Computed values

wurtzite GaN in P63mc, B on Ga's site next to Zn on Ga's site, charge 0, spin 1/2, about C1 symmetry, nucleus: Ga with 4 N at 1.89 to 1.95 Å, 1.94 Å from the atom with the most spin by r2SCAN on HSE06 geometries -> ⁶⁹Ga quadrupolar coupling constant C_Q -18.5 MHz, spin density integrated over the atom's Voronoi cell -0.006 electrons